Computed values

When monoclinic K2LiCuPbO4 (Cm) is calculated with r2SCAN, the E_form is -1.29 eV/atom.

When rhombohedral Ba3La3InO9 (R3) is calculated with PBEsol, the E_form is -2.85 eV/atom.

We ran LDA on triclinic C6H4ClAs3 (P-1) (remark: doubtful: it includes the strain energy of another functional's geometry) and found that its E_form is 0.35 eV/atom.

We ran LDA on Ti4Pt5Pd (P4/mmm) (remark: doubtful: it includes the strain energy of another functional's geometry) and found that its E_form is -0.80 eV/atom.

We ran PBEsol on hexagonal ZrAuSn (P6_3mc) and found that its E_form is -0.53 eV/atom.

When orthorhombic TiPt3Au2 (Cmmm) is calculated with r2SCAN, the E_form is -0.50 eV/atom.

We ran MACE-MPA-0 (machine-learned potential) on hexagonal cobalt(II) sulfide (CoS) (P6_3/mmc) and found that its E_form is -0.23 eV/atom. In experiments on CoS (β, P63/mmc), the formation enthalpy is -19.8 kcal/mol (298 K).

When cubic Pb2CoNbO6 (Fm-3m) is calculated with r2SCAN, the E_form is -1.87 eV/atom.

When tetragonal Ca2Ir4ZnSi3 (P-4m2) is calculated with BLYP (remark: doubtful: it includes the strain energy of another functional's geometry), the E_form is -0.82 eV/atom.

We ran WC on Mg2SnTe4 (I-42m) and found that its E_form is -0.46 eV/atom.

We ran r2SCAN on orthorhombic Li2HgGeS2Se2 (Fmm2) and found that its E_form is -0.81 eV/atom.

When cubic RuPtP (F-43m) is calculated with PBEsol, the E_form is -0.50 eV/atom.

When orthorhombic Fe14AlSn (Cmmm) is calculated with HSE06 (remark: doubtful), the E_form is -0.03 eV/atom.

We ran PBEsol on triclinic PdCuSn6 (P-1) and found that its E_form is -0.10 eV/atom.

When tetragonal Ti2CoPd (P4/mmm) is calculated with PBEsol, the E_form is -0.48 eV/atom.

We ran PET-MAD-S 1.6+D3(BJ) (machine-learned potential) on rhombohedral InGaP2 (R3m) (R3m order with 25% unlike pairs) and found that its E_form is -0.40 eV/atom.